Calculations on C8H6N2O2Te4 (#2) with BEEF-vdW yield a formation energy of 0.01 eV/atom.